Computed values

Task: estimate the r2SCAN result for Pt4Fe4Ga [I4/mmm, No. 139].
Answer: electronic DOS in a window of about ±0.2 eV centered on the Fermi energy 0.629 states/eV per atom, spin polarization near the Fermi level -53.06 %, arithmetic mean of the Voigt and Reuss shear moduli 59.78 GPa, Hill-averaged Young's modulus 163.1 GPa, C11 322.7 GPa and C12 121.7 GPa

Task: estimate the PBEsol result for Hf6Co4Cu5Au [Amm2, No. 38] (at 16 GPa).
Answer: mean atomic volume 14.0 Å³/atom